Simulation summary

[r2SCAN+rVV10 with HSE06 band edges] Li2PdO2 (001) on top of Ba2ZnO3 (001): valence-band edge of Li2PdO2 above that of Ba2ZnO3 = 0.487 eV, conduction-band edge of Li2PdO2 above that of Ba2ZnO3 = -0.735 eV
[r2SCAN+rVV10] monolayer GaS on CoSi2(111): unrelaxed W_sep = 0.274 J m-2, vertical separation d_z at the interface = 3.36 Å, work function Φ of the contact = 5.30 eV, vacuum-level shift ΔE_vac upon sheet adsorption = -0.201 eV
[HSE06 with spin–orbit coupling] AlAs/In0.125Ga0.875As on AlP0.75Sb0.25(001): conduction-band edge of In0.125Ga0.875As above that of AlAs = -0.218 eV, valence-band edge of AlAs above that of In0.125Ga0.875As = -0.638 eV, computed E_g(AlAs) = 1.95 eV, computed E_g(In0.125Ga0.875As) = 1.10 eV
[r2SCAN+rVV10 with HSE06 band edges] Cmcm AgCuS(010) on P41212 SiO2(100): valence-band edge of AgCuS above that of SiO2 = 3.73 eV, conduction-band edge of AgCuS above that of SiO2 = -2.70 eV
[r2SCAN+rVV10] LaBi (100)/AlGaAs2 (112) [zincblende (110)] interface: shortest film–substrate distance = 2.74 Å, potential step due to the interface dipole = -0.832 eV
[r2SCAN+rVV10 with HSE06 band edges] cubic ZnS (110) on top of BaSb2O6 (10-12), lattice match 3: valence-band edge of ZnS above that of BaSb2O6 = 2.61 eV, conduction-band edge of ZnS above that of BaSb2O6 = 1.15 eV
[r2SCAN+rVV10 with HSE06 band edges] CaS (100) on top of SrO (100): valence-band edge of CaS above that of SrO = 0.380 eV, conduction-band edge of CaS above that of SrO = -0.999 eV
[r2SCAN+rVV10 with HSE06 band edges] CoSi2 (111)/Ag3PSe4 (110) interface (remark: this method failed a lab check: a barrier's change between two metals on one substrate): Schottky barrier to the conduction band = 0.827 eV, Schottky barrier to the valence band = 0.500 eV
[r2SCAN+rVV10] P63/mmc C(0001) on Fm-3m RbCl(100) (remark: this method failed a lab check: work of separation): W_sep = 0.220 J m-2
[r2SCAN+rVV10] R-3m PtCoO2(01-12) on P21/c ZrO2(11-1) (remark: this method failed a lab check: work of separation): W_sep = 1.70 J m-2
[r2SCAN+rVV10 with HSE06 band edges] C2/m MgMoO4(010) on C2/c BiVO4(110), fit 2: valence-band edge of MgMoO4 above that of BiVO4 = -0.801 eV, conduction-band edge of MgMoO4 above that of BiVO4 = 1.18 eV
[r2SCAN+rVV10] NdS (100)/KSnAs (10-10) interface (remark: this method failed a lab check: work of separation): W_sep = 0.826 J m-2